{"formula": "gas-phase abstraction Ir(cod)Cp + CH3 → Ir(cyclo[CH2CH2CHCHCH2CHCHCH])Cp + CH4", "case": "cod: 1,5-cyclooctadiene", "xc": "transition-state theory with Eckart tunneling on PBE0-D3(BJ)//ωB97X-D3(BJ)", "remark": "not checked against measurements", "log10 of the rate constant in cm³ molecule⁻¹ s⁻¹ (100 °C, high-pressure limit)": -15.8, "log10 of the rate constant in cm³ molecule⁻¹ s⁻¹ (200 °C, high-pressure limit)": -15.4, "log10 of the rate constant in cm³ molecule⁻¹ s⁻¹ (300 °C, high-pressure limit)": -15.0, "log10 of the rate constant in cm³ molecule⁻¹ s⁻¹ (400 °C, high-pressure limit)": -14.7}
{"formula": "amorphous InZnO_x (In/Zn = 1/3)", "case": "O atom (bonded to 1 In and 3 Zn; 3.43 Å from the defect) at interstitial H (charge -1; as a hydroxyl; nearest metals In at 2.4 Å, In at 2.5 Å, Zn at 2.6 Å, Zn at 2.8 Å and In at 3.0 Å)", "xc": "LAK on r2SCAN geometries", "remark": "such values missed their lab check; a learned potential made the glass; it may ionize in a larger cell; metals trap two of the electrons, and in HSE06 such forms are almost never as stable as charge +1", "quadrupole coupling C_Q of ¹⁷O [MHz]": 1.22}
{"formula": "amorphous InGaO_x (In/Ga = 1/5)", "case": "O atom (neighbours Ga at 1.85 Å (which has 3 O), Ga at 1.86 Å (4 O), Ga at 1.97 Å (5 O); 2.76 Å from the defect) at interstitial H (charge -1; as H on metal; nearest metals Ga at 1.6 Å, In at 2.3 Å, Ga at 3.0 Å, In at 3.1 Å and Ga at 3.2 Å)", "xc": "HSE06 ΔSCF on r2SCAN geometries", "remark": "not checked against measurements; a learned potential made the glass; usually not the lowest form at this charge; without the cell's charged background, about 0.2 eV higher per unit of positive charge", "core-level O 1s binding-energy shift (relative to its element's mean in the defect-free film) [eV]": 0.18}
{"formula": "amorphous GaZnO_x (Ga/Zn = 1/5)", "case": "Zn atom (with a share of the trapped electrons; neighbours O at 2.02, 2.05 and 2.19 Å; nearest metal Zn at 2.45 Å; 3.25 Å from the defect) at an O vacancy holding one H (charge -1; as H on metal; the missing O was bonded to 2 Ga and 1 Zn; nearest metals Ga at 1.6 Å, Zn at 2.0 Å, Ga at 2.9 Å, Zn at 3.0 Å and Zn at 3.3 Å)", "xc": "r²SCAN", "remark": "a learned potential made the glass; metals trap two of the electrons, and in HSE06 such forms are almost never as stable as charge +1", "gain of s electrons in the atom's sphere (relative to the same atom without the defect)": 0.09}
{"formula": "fluorinated monoclinic HfO2(-111) surface at a F coverage of 18.3 nm⁻²", "case": "ligand transfer F* + TiCl4 → Cl* + TiFCl3, which hands Cl to a top Hf atom (originally bonded to 5 F and 3 O; already with 2 Cl in place of as many F; already 2.8 Å from its original site), cell area 1.31 nm²", "xc": "transition-state theory on HSE06-D3(BJ)//r2SCAN+rVV10", "remark": "r2SCAN+rVV10 missed its lab check on barriers; a higher saddle may lie on the way; a lower path may exist; the barrier may be largely the molecule's release from another site; the starting surface has a lower form; the surface is metastable, as it has a lower form", "log10 of the rate of crossing the barrier in s⁻¹ (from the gas at 1 Torr, per free site, 250 °C)": -4.3, "log10 of the rate of crossing the barrier in s⁻¹ (from the gas at 1 Torr, per free site, 350 °C)": -3.6}
{"formula": "reaction Al(CH3)2Cl* → Al(CH3)Cl* + CH3* on Al-terminated γ-TiAl(110) precovered with 4.4 N(CH3)2 per nm²", "case": "A = 1.37 nm²", "xc": "optB88-vdW//rev-vdW-DF2", "remark": "the same calculation in rev-vdW-DF2 missed its lab check on clean surfaces' barriers; it binds differently on the clean surface", "energy of the transition state less that on the clean surface, both relative to the gas [eV]": 1.78}
{"formula": "the transition state in the aqueous oxidation of the Ge-H bond of GeH2(SiH3)-H (a cluster model of SiGe) by H2O2 with NH3", "case": "3 further explicit waters, etchant at 1 mol/L, its parts already together, one-step oxidation; at this point: Ge-O forms, H-O forms, Ge-H breaks, O-O breaks and H transfer", "xc": "B3LYP-D4/C-PCM", "Ge-H distance (bond to the leaving group) [Å]": 1.659, "magnitude of the imaginary frequency [cm-1]": 784, "Ge-O distance (forming bond) [Å]": 2.819, "angle between the forming bond and the bond to the leaving group [degrees]": 15}
{"formula": "free-standing (100) slab of nonpolar orthorhombic (Pbcn) Hf0.5Zr0.5O2 with 6 cation layers", "case": "bare slab biaxially strained by -3%, Hf and Zr on alternating cation planes, indices based on a 4.9 × 5.7 × 5.2 Å unit cell", "xc": "r2SCAN+rVV10", "remark": "not checked against measurements; it may have no barrier to the lower form; only metastable", "mean bond length of O bound to 2 cations (at the face with the higher vacuum level) [Å]": 2.05, "mean Bader charge of O bound to 2 cations (at the face with the higher vacuum level) [e]": -1.28, "mean bond length of O bound to 3 cations (at the face with the higher vacuum level) [Å]": 2.09, "mean Bader charge of O bound to 3 cations (at the face with the higher vacuum level) [e]": -1.32}
{"formula": "alpha-Al2O3", "sg": "R-3c", "case": "C on Al's site next to C on O's site, charge 0, spin 1/2, about C1 symmetry, nucleus: Al with 5 O at 1.84 to 2.00 Å and 1 C at 2.06 Å, 2.06 Å from the atom with the most spin", "xc": "r2SCAN on HSE06 geometries", "quadrupole coupling eQVzz/h of ²⁷Al [MHz]": -2.69, "net spin on the atom (in its Voronoi cell) [electrons]": 0.042}
{"formula": "bare Ru(0001)", "case": "band of the symmetric C-H stretch of CH3 bonded to N (4 modes per cell) at the reacting site after the step Ti(NMe2)4 → Ti(NMe2)3* + NMe2*, 1.0 nm² cell", "xc": "r2SCAN+rVV10", "remark": "the product may have lower forms", "mean length of the stretching bonds [Å]": 1.104, "Cartesian force constant between the bond's two atoms (along the bond) [eV/Å²]": 26.9}
{"formula": "Ge dangling bond back-bonded to three Ge atoms, plus added NH2, near the GeO2/Ge(001) interface", "case": "1.4 Å from interface 2 on the Ge side", "xc": "HSE06", "remark": "one site in one model; shallow levels aren't counted; a lower structure may be missing; the passivant also bonds to other atoms; its depth differs with its charge", "stable charge across the gap of Ge [e]": 0.00}
{"formula": "SiH3-SiH3 silicon cluster model with its Si-Si bond oxidized by HO2⁻ in aqueous solution", "case": "2 extra explicit H2O, [etchant] = 1 M, multistep oxidation pathway", "xc": "r2SCAN-D4/SMD//B3LYP-D4", "remark": "this method missed its lab check", "Gibbs energy barrier at 25 °C (largest rise from the reactants or any minimum reached first) [kJ/mol]": 29.3, "log10 of the Eyring rate per bond in s⁻¹ (25 °C, 1 mol/L of etchant)": 7.7}